Calculated properties

* SiO2/Si(001) interface (model 3), Si dangling bond (backed by three Si, a centre of the Pb family) near the interface, 0.9 Å into the Si from interface 1, total charge 0, reaction: Si-H + H2O → Si-OH + H2: r2SCAN + transition-state theory with a kT/h prefactor (remark: one path at one site in one model; not checked against measurements) common logarithm of the zero-point-corrected back-reaction rate in s⁻¹ at 125 °C -9.5, common logarithm of the zero-point-corrected back-reaction rate in s⁻¹ at 400 °C -0.1
* SiO2 on pseudomorphic Si0.5Ge0.5(001) with the in-plane lattice constant of Si, Si dangling bond (backed by two Si and one Ge, a model of the Pb1 centre) near the interface, 1.0 Å into the Si0.5Ge0.5 from interface 1, total charge -1, reaction: Si-H + H in a bond of the channel → bare Si + H2: HISS + transition-state theory with a kT/h prefactor (remark: one path at one site in one model; the bonds that change differ from those named; the products have a lower arrangement; the same calculation in HSE06 missed its lab check) common logarithm of the zero-point-corrected back-reaction rate in s⁻¹ at 125 °C -2.2, common logarithm of the zero-point-corrected back-reaction rate in s⁻¹ at 400 °C 4.2
* ordinary Ge-Ge bond near the interface between GeO2 and Ge(001) (model 2), 0.0 Å into the Ge from interface 1, total charge 0, reaction: Ge-Ge + HF → Ge-F + H-Ge: RPBE + transition-state theory with a kT/h prefactor (remark: one path at one site in one model; may include a change elsewhere in the stack; the products have a lower arrangement; not checked against measurements) common logarithm of the zero-point-corrected back-reaction rate in s⁻¹ at 125 °C 0.9, common logarithm of the zero-point-corrected back-reaction rate in s⁻¹ at 400 °C 6.0
* near-interface Si dangling bond backed by three Si, HfO2 on Si(001), 0.6 Å into the Si from interface 1, the upper (001) face of Si against HfO2, total charge 0, reaction: Si• + HCl → Si-Cl + H: RPBE + transition-state theory with a kT/h prefactor (remark: one path at one site in one model; the bonds that change differ from those named; the released atom ends up bonded, not free; more than one step, with one saddle converged; no saddle lies above both ends; not checked against measurements) common logarithm of the zero-point-corrected back-reaction rate in s⁻¹ at 125 °C -0.8, common logarithm of the zero-point-corrected back-reaction rate in s⁻¹ at 400 °C 5.0
* oxygen vacancy near the a-Al2O3/a-SiO2 interface, 5.2 Å into the amorphous Al2O3 from interface 1, total charge 0, reaction: among the atoms of the O vacancy + H2, a step that breaks Al-O, Al-H, Al-H, Al-O, Al-H and Al-O and forms Al-O, Al-O, Al-O and Al-H: HISS + transition-state theory with a kT/h prefactor (remark: one path at one site in one model; a more direct path may be much lower; the products have a lower arrangement; the end differs between HSE06 and r2SCAN; not checked against measurements) common logarithm of the zero-point-corrected back-reaction rate in s⁻¹ at 125 °C 8.0, common logarithm of the zero-point-corrected back-reaction rate in s⁻¹ at 400 °C 10.2
* threefold-coordinated C atom (Si_3≡C•) near the interface of SiO2 on polar 4H-SiC faces, 0.8 Å into the 4H-SiC from interface 2, the C face, (000-1), of 4H-SiC against SiO2, total charge +1, reaction: C-H → bare C + H on a nearby anion: r2SCAN + transition-state theory with a kT/h prefactor (remark: one path at one site in one model; the products have a lower arrangement; the same calculation in HSE06 missed its lab check) common logarithm of the zero-point-corrected back-reaction rate in s⁻¹ at 125 °C 10.7, common logarithm of the zero-point-corrected back-reaction rate in s⁻¹ at 400 °C 11.8
* an O vacancy near the interface of monoclinic HfO2(001) on amorphous SiO2, 6.0 Å into the amorphous SiO2 from interface 1, total charge 0, reaction: Si-Si + HCl → Si-Cl + H-Si: r2SCAN + transition-state theory with a kT/h prefactor (remark: one path at one site in one model; not checked against measurements) common logarithm of the zero-point-corrected back-reaction rate in s⁻¹ at 125 °C -10.1, common logarithm of the zero-point-corrected back-reaction rate in s⁻¹ at 400 °C -0.4
* Ge•(Si₂Ge) dangling bond near the relaxed Si0.25Ge0.75(001)/SiO2 boundary, 0.9 Å into the Si0.25Ge0.75 from interface 1, total charge 0, reaction: Ge-H + H2O → Ge-OH + H2: HSE06 + transition-state theory with a kT/h prefactor (remark: one path at one site in one model; the products have a lower arrangement; not checked against measurements) common logarithm of the zero-point-corrected back-reaction rate in s⁻¹ at 125 °C 0.7, common logarithm of the zero-point-corrected back-reaction rate in s⁻¹ at 400 °C 5.9